{"compound": "wurtzite AlN co-doped with Mg (8.33% of cation sites) and Si (8.33% of cation sites)", "system": "zero stress, single Al40Mg4Si4N48 SQS, lowest-energy unconstrained switching path found, 48 f.u. reversed", "method": "HSE06 on r2SCAN+rVV10 geometries", "calculated band gap Eg (at the transition state) [eV]": 4.55}